DFT results

HSE run on rhombohedral Ag₂InSnSb₂ (R3m, No. 160), -2.25% uniaxial strain along [0001] finished: theoretical E_g = 0.00 eV
PET-MAD-S 1.6 (machine-learned potential) run on Ti2NbCu6 (P6/mmm) finished: cell volume per atom = 13.2 A^3/atom
SevenNet-l3i5 (machine-learned potential) run on BaMnGe (P4/nmm), at 4 GPa (remark: doubtful: it relaxed to a cell whose proportions differ from the given one's by over 8%) finished: lowest q = 0 optical phonon frequency ν_opt (minus sign if imaginary) = 70.55 cm^-1
r²SCAN run on triclinic MgZnSeS (P1, No. 1), -1.2% biaxial strain in the (001) plane finished: longest S bond length in the first coordination shell = 2.480 Å, lattice strain perpendicular to the (001) planes = 1.083 %
PBEsol+SOC run on trigonal HfTi₂Cu₃ (P3̄m1, No. 164) finished: net magnetic moment μ = 0.40 Bohr magnetons per atom
PET-MAD-S 1.6 (machine-learned potential) run on orthorhombic InB₄As₅ (Imm2, No. 44) finished: Hill shear modulus = 82.43 GPa, polycrystalline Young's modulus (Hill) = 197.7 GPa, max. Γ phonon freq. (computed cell) = 675.1 cm^-1, Hill-averaged Poisson ratio = 0.199, H_V (empirical estimate) = 12.45 GPa, polycrystalline P-wave velocity = 6.289 km s⁻¹
DD-RSH-CAM run on monoclinic RbKAgAs (P2₁/m, No. 11) finished: theoretical E_g = 1.99 eV
r²SCAN run on YLuNbAsO8 (I-4m2) finished: formation enthalpy = -2.95 eV atom⁻¹
SCAN run on trigonal Mn₃Al₂Sn (P3̄m1, No. 164) finished: mean density of states in a window of roughly ±0.2 eV centred on E_F = 0.628 states/eV per atom, degree of spin polarisation around E_F = -59.90 %, maximum atom-resolved spin moment = 3.222 Bohr magnetons
HSE run on Au5Sn (R32), -0.75% uniaxial strain along [0001] finished: theoretical E_g = 0.00 eV; vs observed: unstrained Au5Sn (R32): band gap = 0 eV (a metal, no gap)
HISS run on SnGe3Se4 (P3m1) finished: theoretical direct gap E_g,dir = 1.365 eV
AM05 run on rhombohedral Hf₂IrNi₃ (R3̄m, No. 166) finished: cell volume per atom = 14.0 A^3/atom